Calculated properties

Crystal & Space group & Method & Volume [Å³ per atom] \\
\hline
Ti2IrRh & Fm-3m & rMS-RPBEl & 15 \\